Computed values

With DD-PBE0 on HSE06 geometries, we obtain for a defect pair of a N substitutional on O and the H interstitial (N_O–Hᵢ) in alpha-quartz SiO₂ (P3₂21) (charge -1, spin 1/2, about C1 symmetry, nucleus: O with 2 Si at 1.60 to 1.68 Å, 2.73 Å from the atom with the most spin) (remark: this charge is never the stable one) a ¹⁷O isotropic hyperfine coupling constant of -125 MHz, a uniaxial hyperfine constant b of the oxygen-17 nucleus (A∥ = a + 2b) of -13.1 MHz, a ¹⁷O quadrupolar coupling constant CQ of -5.07 MHz and a N↑ − N↓ in the atom's Voronoi cell of 0.096 electrons. Calculations on a defect pair of a N substitutional on O and a N substitutional on O (N_O–N_O) in monoclinic HfO₂ (charge +3, spin 1/2, on the O site with 3 Hf at a mean 2.08 Å and the O site with 3 Hf at a mean 2.08 Å, about C1 symmetry, nucleus: O with 4 Hf at 2.11 to 2.29 Å, 2.81 Å from the atom with the most spin) with PBEsol on HSE06 geometries yield a ¹⁷O isotropic hyperfine coupling constant of -2.63 MHz, a uniaxial hyperfine constant b of the oxygen-17 nucleus (A∥ = a + 2b) of -2.65 MHz, a ¹⁷O quadrupolar coupling constant CQ of 0.90 MHz and a N↑ − N↓ in the atom's Voronoi cell of 0.019 electrons. With DFT-HSE06, we obtain for Sn on Zr's site in monoclinic ZrO2 (P21/c) (charge +1, spin 1/2, about C1 symmetry, nucleus: O with 3 Zr at 2.04 to 2.18 Å, 2.87 Å from the atom with the most spin) a ¹⁷O isotropic hyperfine coupling constant of -5.56 MHz, a uniaxial hyperfine constant b of the oxygen-17 nucleus (A∥ = a + 2b) of -6.73 MHz, a ¹⁷O quadrupolar coupling constant CQ of -1.13 MHz, a quadrupolar asymmetry parameter ηQ of 0.57, a N↑ − N↓ in the atom's Voronoi cell of 0.038 electrons and a net s-electron spin within the atom's projector augmented-wave sphere of 0.001 electrons. Calculations on a defect pair of a N substitutional on O and the H interstitial (N_O–Hᵢ) in c-In₂O₃ (charge +1, spin 1/2, about C1 symmetry, nucleus: O with 4 In at 2.12 to 2.23 Å, 2.89 Å from the atom with the most spin) with PBEsol on HSE06 geometries (remark: this charge is never the stable one) yield a ¹⁷O isotropic hyperfine coupling constant of -5.52 MHz, a uniaxial hyperfine constant b of the oxygen-17 nucleus (A∥ = a + 2b) of -9.15 MHz and a N↑ − N↓ in the atom's Voronoi cell of 0.052 electrons.